{"formula": "ZnMg2CdS4", "sg": "P3m1", "case": "ordered P3m1 structure with 10% unlike-atom pairs", "xc": "PBEsol", "configurational energy relative to the ordered P3m1 structure containing 20% unlike pairs [meV per atom]": 0.693}